Simulation summary

compound	symmetry	system	theory	remark	result
Ba3TeS2	P-3m1	holes	r²SCAN + spin-orbit coupling	-	Seebeck coefficient at 900 K (doping 1e+18 per cm³) 646 μV/K; Seebeck coefficient at 900 K (doping 1e+19 per cm³) 449 μV/K; Seebeck coefficient at 900 K (doping 1e+20 per cm³) 258 μV/K; Seebeck coefficient at 900 K (doping 1e+21 per cm³) 123 μV/K
MgHf2O5	Cmcm	electrons	r²SCAN + spin-orbit coupling	-	Seebeck coefficient at 900 K (doping 1e+18 per cm³) -713 μV/K; Seebeck coefficient at 900 K (doping 1e+19 per cm³) -515 μV/K; Seebeck coefficient at 900 K (doping 1e+20 per cm³) -321 μV/K; Seebeck coefficient at 900 K (doping 1e+21 per cm³) -147 μV/K
ZnGe(PO4)2	C2/m, no. 12	free carriers (electrons)	r²SCAN + spin-orbit coupling	-	Seebeck coefficient at 900 K (doping 1e+18 per cm³) -534 μV/K; Seebeck coefficient at 900 K (doping 1e+19 per cm³) -337 μV/K; Seebeck coefficient at 900 K (doping 1e+20 per cm³) -156 μV/K
K2SnO2	P2_12_12_1, no. 19	mobile holes (h⁺)	r²SCAN + spin-orbit coupling	-	Seebeck coefficient at 900 K (doping 1e+18 per cm³) 726 μV/K; Seebeck coefficient at 900 K (doping 1e+19 per cm³) 527 μV/K; Seebeck coefficient at 900 K (doping 1e+20 per cm³) 330 μV/K; Seebeck coefficient at 900 K (doping 1e+21 per cm³) 143 μV/K
Sr2O(CN2)	R-3m	holes	HSE06 + spin-orbit coupling	-	Seebeck coefficient at 900 K (doping 1e+18 per cm³) 816 μV/K; Seebeck coefficient at 900 K (doping 1e+19 per cm³) 617 μV/K; Seebeck coefficient at 900 K (doping 1e+20 per cm³) 420 μV/K; Seebeck coefficient at 900 K (doping 1e+21 per cm³) 228 μV/K
Bi2Se2S	Immm	holes	HSE06 + spin-orbit coupling	-	Seebeck coefficient at 900 K (doping 1e+18 per cm³) -53 μV/K; Seebeck coefficient at 900 K (doping 1e+19 per cm³) 4 μV/K; Seebeck coefficient at 900 K (doping 1e+20 per cm³) 214 μV/K; Seebeck coefficient at 900 K (doping 1e+21 per cm³) 111 μV/K
AuRhS2	R-3m, no. 166	free carriers (electrons)	r²SCAN + spin-orbit coupling	The undoped crystal's own electrons and holes change the coefficient by 10 μV/K or more up to 10¹⁹ per cm³ at 900 K, and the second set's often at heavier doping and lower temperature too. Those values hang on the gap, and on giving electrons and holes the same relaxation time. r2SCAN usually makes a gap too narrow. HSE06 gives these bands a gap of 1.53 eV	Seebeck coefficient at 900 K (doping 1e+18 per cm³) -398 μV/K; Seebeck coefficient at 900 K (doping 1e+19 per cm³) -468 μV/K; Seebeck coefficient at 900 K (doping 1e+20 per cm³) -288 μV/K; Seebeck coefficient at 900 K (doping 1e+21 per cm³) -124 μV/K
MgCdSe2	Pmc2_1, no. 26	mobile holes (h⁺)	HSE06 + spin-orbit coupling	-	Seebeck coefficient at 900 K (doping 1e+18 per cm³) 704 μV/K; Seebeck coefficient at 900 K (doping 1e+19 per cm³) 506 μV/K; Seebeck coefficient at 900 K (doping 1e+20 per cm³) 311 μV/K; Seebeck coefficient at 900 K (doping 1e+21 per cm³) 138 μV/K
rhodium sulphate	R-3, no. 148	free carriers (electrons)	HSE06 + spin-orbit coupling	The electrons are so heavy that they may hop rather than move in bands, which the calculation assumes	Seebeck coefficient at 900 K (doping 1e+18 per cm³) -816 μV/K; Seebeck coefficient at 900 K (doping 1e+19 per cm³) -618 μV/K; Seebeck coefficient at 900 K (doping 1e+20 per cm³) -419 μV/K; Seebeck coefficient at 900 K (doping 1e+21 per cm³) -219 μV/K
In4Se3S	P6_3mc, no. 186	mobile holes (h⁺)	r²SCAN + spin-orbit coupling	The undoped crystal's own electrons and holes change the coefficient by 10 μV/K or more up to 10¹⁸ per cm³ at 900 K, and the second set's often at heavier doping and lower temperature too. Those values hang on the gap, and on giving electrons and holes the same relaxation time. r2SCAN usually makes a gap too narrow. HSE06 gives these bands a gap of 1.25 eV	Seebeck coefficient at 900 K (doping 1e+18 per cm³) 565 μV/K; Seebeck coefficient at 900 K (doping 1e+19 per cm³) 387 μV/K; Seebeck coefficient at 900 K (doping 1e+20 per cm³) 193 μV/K; Seebeck coefficient at 900 K (doping 1e+21 per cm³) 48 μV/K
YScTeO6	P-31c, no. 163	free carriers (electrons)	HSE06 + spin-orbit coupling	-	Seebeck coefficient at 900 K (doping 1e+18 per cm³) -775 μV/K; Seebeck coefficient at 900 K (doping 1e+19 per cm³) -577 μV/K; Seebeck coefficient at 900 K (doping 1e+20 per cm³) -379 μV/K; Seebeck coefficient at 900 K (doping 1e+21 per cm³) -185 μV/K
silicon monotelluride	Cmc2_1, no. 36	mobile holes (h⁺)	r²SCAN + spin-orbit coupling	The undoped crystal's own electrons and holes change the coefficient by 10 μV/K or more up to 10¹⁸ per cm³ at 600 K and up to 10¹⁹ at 900 K, and the second set's often at heavier doping and lower temperature too. Those values, of which some even have their sign reversed, hang on the gap, and on giving electrons and holes the same relaxation time. r2SCAN usually makes a gap too narrow. HSE06 gives these bands a gap of 0.91 eV	Seebeck coefficient at 900 K (doping 1e+18 per cm³) -97 μV/K; Seebeck coefficient at 900 K (doping 1e+19 per cm³) 326 μV/K; Seebeck coefficient at 900 K (doping 1e+20 per cm³) 336 μV/K; Seebeck coefficient at 900 K (doping 1e+21 per cm³) 151 μV/K
LaBiO3	R-3, no. 148	mobile holes (h⁺)	HSE06 + spin-orbit coupling	-	Seebeck coefficient at 900 K (doping 1e+18 per cm³) 804 μV/K; Seebeck coefficient at 900 K (doping 1e+19 per cm³) 605 μV/K; Seebeck coefficient at 900 K (doping 1e+20 per cm³) 407 μV/K; Seebeck coefficient at 900 K (doping 1e+21 per cm³) 211 μV/K
In2Te2Se	Cc	holes	r²SCAN + spin-orbit coupling	-	Seebeck coefficient at 900 K (doping 1e+18 per cm³) 644 μV/K; Seebeck coefficient at 900 K (doping 1e+19 per cm³) 450 μV/K; Seebeck coefficient at 900 K (doping 1e+20 per cm³) 262 μV/K; Seebeck coefficient at 900 K (doping 1e+21 per cm³) 106 μV/K
disodium trithiocarbonate	C2/c, no. 15	mobile holes (h⁺)	r²SCAN + spin-orbit coupling	-	Seebeck coefficient at 900 K (doping 1e+18 per cm³) 744 μV/K; Seebeck coefficient at 900 K (doping 1e+19 per cm³) 552 μV/K; Seebeck coefficient at 900 K (doping 1e+20 per cm³) 354 μV/K; Seebeck coefficient at 900 K (doping 1e+21 per cm³) 158 μV/K
GaRhF6	R-3, no. 148	free carriers (electrons)	r²SCAN + spin-orbit coupling	-	Seebeck coefficient at 900 K (doping 1e+18 per cm³) -834 μV/K; Seebeck coefficient at 900 K (doping 1e+19 per cm³) -635 μV/K; Seebeck coefficient at 900 K (doping 1e+20 per cm³) -437 μV/K; Seebeck coefficient at 900 K (doping 1e+21 per cm³) -240 μV/K
Tl2Au2P2Se6	C2/m, no. 12	free carriers (electrons)	r²SCAN + spin-orbit coupling	The undoped crystal's own electrons and holes change the coefficient by 10 μV/K or more up to 10¹⁸ per cm³ at 900 K, and the second set's often at heavier doping and lower temperature too. Those values hang on the gap, and on giving electrons and holes the same relaxation time. r2SCAN usually makes a gap too narrow. HSE06 gives these bands a gap of 1.55 eV	Seebeck coefficient at 900 K (doping 1e+18 per cm³) -601 μV/K; Seebeck coefficient at 900 K (doping 1e+19 per cm³) -416 μV/K; Seebeck coefficient at 900 K (doping 1e+20 per cm³) -231 μV/K; Seebeck coefficient at 900 K (doping 1e+21 per cm³) -86 μV/K
strontium hafnium oxide	R-3c, no. 167	free carriers (electrons)	HSE06 + spin-orbit coupling	-	Seebeck coefficient at 900 K (doping 1e+18 per cm³) -666 μV/K; Seebeck coefficient at 900 K (doping 1e+19 per cm³) -468 μV/K; Seebeck coefficient at 900 K (doping 1e+20 per cm³) -280 μV/K; Seebeck coefficient at 900 K (doping 1e+21 per cm³) -129 μV/K
BaCuScS3	Cmcm, no. 63	free carriers (electrons)	r²SCAN + spin-orbit coupling	The undoped crystal's own electrons and holes change the coefficient by 10 μV/K or more up to 10¹⁸ per cm³ at 900 K, and the second set's often at heavier doping and lower temperature too. Those values hang on the gap, and on giving electrons and holes the same relaxation time. r2SCAN usually makes a gap too narrow. HSE06 gives these bands a gap of 1.76 eV	Seebeck coefficient at 900 K (doping 1e+18 per cm³) -592 μV/K; Seebeck coefficient at 900 K (doping 1e+19 per cm³) -420 μV/K; Seebeck coefficient at 900 K (doping 1e+20 per cm³) -230 μV/K; Seebeck coefficient at 900 K (doping 1e+21 per cm³) -82 μV/K
YScO2Se	P21/m	electrons	r²SCAN + spin-orbit coupling	-	Seebeck coefficient at 900 K (doping 1e+18 per cm³) -674 μV/K; Seebeck coefficient at 900 K (doping 1e+19 per cm³) -476 μV/K; Seebeck coefficient at 900 K (doping 1e+20 per cm³) -282 μV/K; Seebeck coefficient at 900 K (doping 1e+21 per cm³) -115 μV/K
AgSbTeO6	P-31c, no. 163	free carriers (electrons)	r²SCAN + spin-orbit coupling	The undoped crystal's own electrons and holes change the coefficient by 10 μV/K or more up to 10¹⁸ per cm³ at 600 K and up to 10¹⁹ at 900 K, and the second set's often at heavier doping and lower temperature too. Those values hang on the gap, and on giving electrons and holes the same relaxation time. r2SCAN usually makes a gap too narrow. HSE06 gives these bands a gap of 1.85 eV	Seebeck coefficient at 900 K (doping 1e+18 per cm³) -273 μV/K; Seebeck coefficient at 900 K (doping 1e+19 per cm³) -278 μV/K; Seebeck coefficient at 900 K (doping 1e+20 per cm³) -132 μV/K
CdInPSe	R3m	holes	r²SCAN + spin-orbit coupling	The undoped crystal's own electrons and holes change the coefficient by 10 μV/K or more up to 10¹⁸ per cm³ at 900 K, and the second set's often at heavier doping and lower temperature too. Those values hang on the gap, and on giving electrons and holes the same relaxation time. r2SCAN usually makes a gap too narrow. HSE06 gives these bands a gap of 1.29 eV	Seebeck coefficient at 900 K (doping 1e+18 per cm³) 653 μV/K; Seebeck coefficient at 900 K (doping 1e+19 per cm³) 486 μV/K; Seebeck coefficient at 900 K (doping 1e+20 per cm³) 296 μV/K; Seebeck coefficient at 900 K (doping 1e+21 per cm³) 134 μV/K
anhydrous calcium sulfate	P6_222, no. 180	mobile holes (h⁺)	r²SCAN + spin-orbit coupling	-	Seebeck coefficient at 900 K (doping 1e+18 per cm³) 810 μV/K; Seebeck coefficient at 900 K (doping 1e+19 per cm³) 612 μV/K; Seebeck coefficient at 900 K (doping 1e+20 per cm³) 414 μV/K; Seebeck coefficient at 900 K (doping 1e+21 per cm³) 219 μV/K
CaSb2O4	C2/m	electrons	r²SCAN + spin-orbit coupling	-	Seebeck coefficient at 900 K (doping 1e+18 per cm³) -751 μV/K; Seebeck coefficient at 900 K (doping 1e+19 per cm³) -553 μV/K; Seebeck coefficient at 900 K (doping 1e+20 per cm³) -357 μV/K; Seebeck coefficient at 900 K (doping 1e+21 per cm³) -179 μV/K
berndtite (stannic sulfide)	P-3m1, no. 164	free carriers (electrons)	HSE06 + spin-orbit coupling	-	Seebeck coefficient at 900 K (doping 1e+18 per cm³) -704 μV/K; Seebeck coefficient at 900 K (doping 1e+19 per cm³) -506 μV/K; Seebeck coefficient at 900 K (doping 1e+20 per cm³) -310 μV/K; Seebeck coefficient at 900 K (doping 1e+21 per cm³) -128 μV/K
PbAl2S4	Cccm, no. 66	mobile holes (h⁺)	HSE06 + spin-orbit coupling	-	Seebeck coefficient at 900 K (doping 1e+18 per cm³) 748 μV/K; Seebeck coefficient at 900 K (doping 1e+19 per cm³) 549 μV/K; Seebeck coefficient at 900 K (doping 1e+20 per cm³) 352 μV/K; Seebeck coefficient at 900 K (doping 1e+21 per cm³) 160 μV/K
AgInGeSe4	I-4, no. 82	mobile holes (h⁺)	r²SCAN + spin-orbit coupling	-	Seebeck coefficient at 900 K (doping 1e+18 per cm³) 764 μV/K; Seebeck coefficient at 900 K (doping 1e+19 per cm³) 570 μV/K; Seebeck coefficient at 900 K (doping 1e+20 per cm³) 374 μV/K; Seebeck coefficient at 900 K (doping 1e+21 per cm³) 187 μV/K
Hf2TiPt4Sb4	I-42m	electrons	r²SCAN + spin-orbit coupling	The undoped crystal's own electrons and holes change the coefficient by 10 μV/K or more up to 10¹⁸ per cm³ at 900 K, and the second set's often at heavier doping and lower temperature too. Those values hang on the gap, and on giving electrons and holes the same relaxation time. HSE06 gives these bands a gap of 1.19 eV	Seebeck coefficient at 900 K (doping 1e+18 per cm³) -344 μV/K; Seebeck coefficient at 900 K (doping 1e+19 per cm³) -490 μV/K; Seebeck coefficient at 900 K (doping 1e+20 per cm³) -316 μV/K; Seebeck coefficient at 900 K (doping 1e+21 per cm³) -179 μV/K
potassium lanthanum ferrocyanide	P-31c, no. 163	free carriers (electrons)	r²SCAN + spin-orbit coupling	The electrons are so heavy that they may hop rather than move in bands, which the calculation assumes	Seebeck coefficient at 900 K (doping 1e+18 per cm³) -923 μV/K; Seebeck coefficient at 900 K (doping 1e+19 per cm³) -726 μV/K; Seebeck coefficient at 900 K (doping 1e+20 per cm³) -527 μV/K; Seebeck coefficient at 900 K (doping 1e+21 per cm³) -329 μV/K
SrZn(SeO4)2	R-3	holes	r²SCAN + spin-orbit coupling	The holes are so heavy that they may hop rather than move in bands, which the calculation assumes	Seebeck coefficient at 900 K (doping 1e+18 per cm³) 894 μV/K; Seebeck coefficient at 900 K (doping 1e+19 per cm³) 696 μV/K; Seebeck coefficient at 900 K (doping 1e+20 per cm³) 498 μV/K; Seebeck coefficient at 900 K (doping 1e+21 per cm³) 299 μV/K
LiBaGe2	Pnma, no. 62	mobile holes (h⁺)	HSE06 + spin-orbit coupling	-	Seebeck coefficient at 900 K (doping 1e+18 per cm³) 3 μV/K; Seebeck coefficient at 900 K (doping 1e+19 per cm³) 3 μV/K; Seebeck coefficient at 900 K (doping 1e+20 per cm³) 2 μV/K; Seebeck coefficient at 900 K (doping 1e+21 per cm³) -1 μV/K
LaInTeO6	P312, no. 149	mobile holes (h⁺)	r²SCAN + spin-orbit coupling	-	Seebeck coefficient at 900 K (doping 1e+18 per cm³) 873 μV/K; Seebeck coefficient at 900 K (doping 1e+19 per cm³) 674 μV/K; Seebeck coefficient at 900 K (doping 1e+20 per cm³) 476 μV/K; Seebeck coefficient at 900 K (doping 1e+21 per cm³) 278 μV/K